Computed values

| crystal | space group | functional | stiffness matrix element C13 [GPa] | stiffness matrix element C33 [GPa] | stiffness matrix element C44 [GPa] | polycrystalline Poisson's ratio ν (Hill average) | aggregate compressional wave velocity VP [km/s] | transverse elastic wave velocity in the polycrystal [km/s] |
|---|---|---|---|---|---|---|---|---|
| CsRb3Se2 | P-4m2 | PBEsol | 9.59 | 25.60 | 5.36 | 0.314 | 2.587 | 1.347 |